- Si(100)-(2×1):Cl with one Cl on each dimer atom, etch step (*Si)2(*SiCl)SiCl → the surface without it + SiCl2(g) (SiCl2 leaving, with its neighbour's Cl), 1.18 nm² cell: RPBE//r2SCAN+rVV10 (remark: not checked against measurements; for the first to leave a perfect terrace) ΔE to the adsorbed final state, prior to desorption 4.41 eV
- GeMe4 adsorbed on bare Cu(111), coverage 1.14 per nm², intact: r2SCAN+rVV10 shortest nonbonded H···Cu distance between adsorbate H and surface Cu 2.34 Å